Simulation summary

DFT (r2SCAN) predicts that aluminum interstitial at the 90° Shockley partial in Si (Fd-3m) (Burgers vector 1/6⟨112⟩, line along ⟨110⟩, glide plane (111), core structure: glide set, with the double-period reconstruction, one defect per 15.4 Å of line) (remark: this method missed its lab check) has a defect–dislocation binding energy for q = +1, positive for attraction of 1.08 eV.